Calculated properties

Ag2CdS2Se2Sn in C2, neutral sulfur-on-tin antisite defect (S_Sn), 32-atom supercell / HSE / calculated largest E_g near the Fermi energy 0.495 eV / calculated energy separation between the highest filled and lowest empty states 0.495 eV
Rb2OsF2Cl4 in C2/m / HSE (remark: doubtful) / calculated largest E_g near the Fermi energy 2.174 eV
zircon-type hafnium(IV) silicate / HSE / calculated largest E_g near the Fermi energy 7.227 eV / calculated energy separation between the highest filled and lowest empty states 7.227 eV [expt.: HfSiO4 (amorphous): band gap 6.0 eV]
BiLaO6Sc2 in Pmm2, substitutional antimony on the bismuth site (Sb_Bi), substitution level 1/4 / HSE / calculated largest E_g near the Fermi energy 4.326 eV / calculated energy separation between the highest filled and lowest empty states 4.326 eV
Ag3NbS2Se2 in Cmm2, substitutional tin on the niobium site (Sn_Nb), substitution level 1/4 / BLYP / calculated largest E_g near the Fermi energy 1.503 eV / calculated energy separation between the highest filled and lowest empty states 0.000 eV
AsGaNa in C2/m, neutral sodium monovacancy (V_Na), 36-atom supercell / r2SCAN+D3(BJ) / calculated largest E_g near the Fermi energy 0.407 eV / calculated energy separation between the highest filled and lowest empty states 0.000 eV
Cs2RbOCl in Cmcm, N substituting for O, 1 in 6 / r²SCAN / calculated largest E_g near the Fermi energy 0.778 eV / calculated energy separation between the highest filled and lowest empty states 0.778 eV
Be3Zn4Te7 in R3m, neutral Te vacancy (site 3 of 7), 42-atom cell / HSE / calculated largest E_g near the Fermi energy 1.598 eV / calculated energy separation between the highest filled and lowest empty states 1.598 eV